Computed values

Rb3Y2PuO6 (space group C2/m) by r2SCAN+U → nearest neighbours (Y–O) 2.31 Å, nearest neighbours (Pu–O) 2.39 Å, nearest neighbours (Rb–O) 2.89 Å
BaLa2Ag2Sn2 (space group R-3m) by r2SCAN → nearest neighbours (Ag–Sn) 2.93 Å, nearest neighbours (La–Ag) 3.09 Å, nearest neighbours (Ba–Sn) 3.68 Å
Li2ThBr6 (space group P-31m, #162) by r2SCAN+rVV10 → nearest neighbours (Li–Br) 2.76 Å, nearest neighbours (Th–Br) 2.84 Å
VMnGaC (space group P-3m1, #164) by r2SCAN → nearest neighbours (Mn–C) 1.98 Å, nearest neighbours (V–C) 2.01 Å, nearest neighbours (Mn–Ga) 2.67 Å
Sr6In2ON (space group Fm-3m, #225) by r2SCAN+rVV10 → nearest neighbours (Sr–N) 2.59 Å, nearest neighbours (Sr–O) 2.63 Å, nearest neighbours (Sr–In) 3.69 Å
MgNiTi(PO4)3 (space group R3c, #161) by r2SCAN+U → nearest neighbours (P–O) 1.51 Å, nearest neighbours (Ti–O) 1.87 Å, nearest neighbours (Ni–O) 1.93 Å, nearest neighbours (Mg–O) 2.09 Å
KNa2Sn2Cl7 (space group Imm2) by r2SCAN+rVV10 → nearest neighbours (Sn–Cl) 2.57 Å, nearest neighbours (Na–Cl) 2.78 Å, nearest neighbours (K–Cl) 3.28 Å
γ-ammonium bromide by r2SCAN+rVV10 → nearest neighbours (N–H) 1.03 Å, nearest neighbours (H–Br) 2.39 Å
Nb2RhZn (space group Pmmm, #47) by r2SCAN → nearest neighbours (Nb–Nb) 2.69 Å, nearest neighbours (Rh–Zn) 2.74 Å
BaSr2Mn2Si4O14 (space group C2, #5) by r2SCAN+U → nearest neighbours (Si–O) 1.59 Å, nearest neighbours (Mn–O) 1.86 Å, nearest neighbours (Sr–O) 2.44 Å, nearest neighbours (Ba–O) 2.67 Å
Cu2ZnSI2 (space group Cmc21, #36) by r2SCAN+rVV10 → nearest neighbours (Cu–S) 2.21 Å, nearest neighbours (Zn–S) 2.26 Å, nearest neighbours (Cu–I) 2.62 Å
AlPNCl5 (space group P-1, #2) by r2SCAN+rVV10 → nearest neighbours (P–N) 1.54 Å, nearest neighbours (Al–N) 1.88 Å, nearest neighbours (P–Cl) 1.98 Å, nearest neighbours (Al–Cl) 2.11 Å
Nd2ScCrO6 (space group P21/c, #14) by r2SCAN+U → nearest neighbours (Cr–O) 1.99 Å, nearest neighbours (Sc–O) 2.08 Å, nearest neighbours (Nd–O) 2.36 Å
TaFeB3 (space group Cmcm, #63) by r2SCAN → nearest neighbours (B–B) 1.77 Å, nearest neighbours (Fe–B) 2.07 Å, nearest neighbours (Ta–B) 2.39 Å
La2Au4SnGe3 (space group P-4m2, #115) by r2SCAN → nearest neighbours (Au–Ge) 2.50 Å, nearest neighbours (Au–Sn) 2.74 Å, nearest neighbours (La–Ge) 3.36 Å
TlAg2Np3S8 (space group R3m, #160) by r2SCAN+rVV10 → nearest neighbours (Ag–S) 2.52 Å, nearest neighbours (Np–S) 2.68 Å, nearest neighbours (Tl–S) 2.71 Å
Ti2(PO4)2(SO4) (space group Cc, #9) by r2SCAN → nearest neighbours (S–O) 1.46 Å, nearest neighbours (P–O) 1.52 Å, nearest neighbours (Ti–O) 1.85 Å
C18H14Te (space group C2/c, #15) by r2SCAN+rVV10 → nearest neighbours (C–H) 1.08 Å, nearest neighbours (C–C) 1.22 Å, nearest neighbours (C–Te) 2.03 Å
MoO3 (space group Pc) by r2SCAN+rVV10 → nearest neighbours (Mo–O) 1.75 Å
TlPbPuBr6 (space group P-31c, #163) by r2SCAN+rVV10 → nearest neighbours (Pu–Br) 2.88 Å, nearest neighbours (Pb–Br) 3.02 Å, nearest neighbours (Tl–Br) 3.27 Å
zinc selenate (ZnSeO4) (space group Pnma, #62) by r2SCAN → nearest neighbours (Se–O) 1.64 Å, nearest neighbours (Zn–O) 1.97 Å
K2SnTe3 (space group Cmce, #64) by r2SCAN+rVV10 → nearest neighbours (Sn–Te) 2.74 Å, nearest neighbours (K–Te) 3.51 Å
C7H5Cl5OTi (space group P-1) by r2SCAN+rVV10 → nearest neighbours (H–C) 1.08 Å, nearest neighbours (C–O) 1.23 Å, nearest neighbours (C–C) 1.38 Å, nearest neighbours (C–Cl) 1.73 Å, nearest neighbours (Ti–O) 2.08 Å, nearest neighbours (Ti–Cl) 2.21 Å
KLiCeI5 (space group C2/c, #15) by r2SCAN+U → nearest neighbours (Li–I) 2.74 Å, nearest neighbours (Ce–I) 3.14 Å, nearest neighbours (K–I) 3.51 Å
Sr2(OH)2BrCl (space group P3m1) by r2SCAN → nearest neighbours (O–H) 0.97 Å, nearest neighbours (Sr–O) 2.49 Å, nearest neighbours (H–Cl) 2.83 Å, nearest neighbours (H–Br) 2.91 Å
K2NaLiSe2 (space group Ibam) by r2SCAN+rVV10 → nearest neighbours (Li–Se) 2.69 Å, nearest neighbours (Na–Se) 2.85 Å, nearest neighbours (K–Se) 3.30 Å
K2RuW3O12 (space group R-3m, #166) by r2SCAN → nearest neighbours (W–O) 1.87 Å, nearest neighbours (Ru–O) 1.96 Å, nearest neighbours (K–O) 2.99 Å
Cs2CaHgCl6 (space group Fm-3m, #225) by r2SCAN+rVV10 → nearest neighbours (Hg–Cl) 2.65 Å, nearest neighbours (Ca–Cl) 2.68 Å, nearest neighbours (Cs–Cl) 3.77 Å
Sr2Pd6AsTe (space group Pmmn, #59) by r2SCAN → nearest neighbours (Pd–As) 2.43 Å, nearest neighbours (Pd–Te) 2.59 Å, nearest neighbours (Sr–Pd) 3.14 Å
Cu3Ag (space group Pmma, #51) by r2SCAN → nearest neighbours (Cu–Cu) 2.50 Å, nearest neighbours (Cu–Ag) 2.64 Å
PrRuSi (space group P4/nmm, #129) by r2SCAN → nearest neighbours (Ru–Si) 2.42 Å, nearest neighbours (Pr–Ru) 3.09 Å
In3AsSe3 (space group Cm) by r2SCAN+rVV10 → nearest neighbours (In–Se) 2.52 Å, nearest neighbours (In–As) 2.60 Å